With r²SCAN, we obtain for B2 CdTb a R at λ = 450 nm of 47 %, a R at λ = 550 nm of 48 %, a R at λ = 633 nm of 50 % and a R at λ = 650 nm of 51 %.
Calculations on Mg2Pt5In (Pbam) with r²SCAN yield an absorption cross section per particle volume (C_abs/V) for a small sphere immersed in water, 400 to 700 nm of 14 μm²/μm³ and an absorption cross section per particle volume (C_abs/V) for a small sphere immersed in water, 700 to 1350 nm of 3.2 μm²/μm³.
With r²SCAN, we obtain for La₂PoO₂ (I4/mmm) a formation energy relative to the convex hull of 0.0 meV/atom, a cohesive energy of 6.35 eV/atom, a calculated density of 7.44 g/cm3 and a formation energy per atom including spin-orbit coupling of -3.160 eV/atom.
With r²SCAN, we obtain for Al₃Ga₂Ba₅Ge (P6̄m2) a gallium electric field gradient (Vzz) of -2.45 ×10²¹ V/m², an electric field gradient asymmetry η at the gallium nucleus of 0.00, an absolute value of eQV_zz/h at the gallium nucleus of 10.1 MHz, a highest zero-field quadrupole resonance frequency of the Ga nuclei of 5.06 MHz, an aluminum electric field gradient (Vzz) of -1.00 ×10²¹ V/m² and an electric field gradient asymmetry η at the aluminum nucleus of 0.56.
With r2SCAN+U, we obtain for VEuF₆ (R3̄) a vanadium electric field gradient (Vzz) of 7.72 ×10²¹ V/m², an electric field gradient asymmetry η at the vanadium nucleus of 0.35, an absolute value of eQV_zz/h at the vanadium nucleus of 9.70 MHz, a highest zero-field quadrupole resonance frequency of the V nuclei of 2.05 MHz, a fluorine electric field gradient (Vzz) of 7.03 ×10²¹ V/m² and an electric field gradient asymmetry η at the fluorine nucleus of 0.17.
Calculations on AlZn₄Ba₂Si₃ (P4̄m2) with r²SCAN yield an imaginary part of the dielectric constant due to interband transitions at 3 eV of 20 and an imaginary part of the dielectric constant due to interband transitions at 5 eV of 6.6.
Calculations on Na₂GeAs₂ (Ibam) with r2SCAN+rVV10 yield a hole effective mass along the c axis of 1.1 m_0, a hole effective mass along a of 1.2 m_0 and a mh* (∥ b) of 4.2 m_0.
Calculations on NiSiAsO (P4/nmm) with r²SCAN yield an imaginary part of the dielectric constant due to interband transitions at 0.5 eV of 13, an imaginary part of the dielectric constant due to interband transitions at 0.75 eV of 17, an imaginary part of the dielectric constant due to interband transitions at 1 eV of 17, an imaginary part of the dielectric constant due to interband transitions at 1.25 eV of 15, an imaginary part of the dielectric constant due to interband transitions at 1.5 eV of 16 and an imaginary part of the dielectric constant due to interband transitions at 2 eV of 16.
With r²SCAN, we obtain for In₂Au₈Y (C2/m) a number of 5p electrons per indium atom in filled states of 2.4 and a DOS-weighted average of E − EF over occupied In 5p states of -3.87 eV.
With r²SCAN, we obtain for PaNiCaS₄ (P2₁/m) a real permittivity ε′ at 633 nm of 5.0 and an imaginary part of the dielectric function at 633 nm of 10.
With r2SCAN+rVV10, we obtain for the 151Eu Mössbauer spectrum of KEuSiSe4 (P21/m) a Eu Mössbauer isomer shift with respect to EuF₃ of -7.9 mm/s, an e²qQ for Eu of 10.46 mm/s, a europium electric field gradient (Vzz) of 8.32 ×10²¹ V/m² and an electric field gradient asymmetry η at the europium nucleus of 0.34.
Calculations on FeY (R3̄m) with r2SCAN+rVV10 yield a number of 4d electrons per yttrium atom in filled states of 2.1, a DOS-weighted average of E − EF over occupied Y 4d states of -1.61 eV, a number of 3d electrons per iron atom in filled states of 6.9 and a DOS-weighted average of E − EF over occupied Fe 3d states of -2.04 eV.
With r²SCAN, we obtain for AuLiP₂ (Cc) an energy separation ΔE to the next valence band of 0.37 eV.
Calculations on SnAl₂Sc₈ (C2/m) with r²SCAN yield a theoretical band-gap energy (incl. SOC) of 0.00 eV.
Calculations on GaSr₄P₄ (P4₂/nmc) with r2SCAN+rVV10 yield an elastic constant C11 of 83.7 GPa, an elastic constant C12 of 45.8 GPa, an elastic constant C13 of 29.1 GPa, an elastic constant C33 of 90.4 GPa, an elastic constant C44 of 23.9 GPa and an elastic constant C66 of 39.6 GPa.
With r²SCAN, we obtain for the 193Ir nuclear gamma resonance (NGR) spectrum of IrZrP (Pnma) an isomer shift at Ir nuclei with respect to a metallic Ir absorber of -0.76 mm/s.
With r²SCAN, we obtain for NbNdNaKO₅ (P4/nmm) an effective mass of holes in the a–b plane of 1.2 m_0.
Calculations on MoPd2Au2 (P-3m1) with r²SCAN yield a Fermi-level density of states of 0.85 per eV per atom.
With r2SCAN+rVV10, we obtain for V₂ZnTe₄ (I4₁/amd) a (ρλ)_max (worst transport axis) of 193 ×10⁻¹⁶ Ω m² and a spin polarization of the current of 23 %.
Calculations on La₃S₅ (P6₃/mcm) with r²SCAN yield a T_lum (film thickness 10 nm) of 84 %, a spectral width of the indefinite-permittivity range of 1.39 eV and a mean imaginary dielectric constant ε₂ due to interband transitions at wavelengths of 800 to 2500 nm of 0.05.
Calculations on SnCs₂Ge₃O₉ (P6₃/m) with r²SCAN yield an average QTAIM charge of Cs of 0.89 e, an average QTAIM charge of Sn of 2.70 e, an average QTAIM charge of Ge of 2.48 e and an average QTAIM charge of O of -1.32 e.
Calculations on NbGaS₂ (P6̄m2) with r²SCAN (remark: metallic, and in good metals electrons carry most of the heat) yield a ratio of bulk modulus to shear modulus of 1.47, a longitudinal speed of sound of 4.57 km s⁻¹, a vt of 2.73 km s⁻¹, an average sound speed v_avg of 3.02 km s⁻¹, a Debye temperature (ΘD) of 333 K and an amorphous limit of the lattice thermal conductivity of 0.77 W/mK.
With r²SCAN, we obtain for double perovskite ErBa₂SbO₆ a first-neighbor distance r(Sb–O) of 1.99 Å, a first-neighbor distance r(Er–O) of 2.20 Å and a first-neighbor distance r(Ba–O) of 2.97 Å.
With r²SCAN, we obtain for RhP₃O₉ (P1̄) a compression modulus of 27 GPa.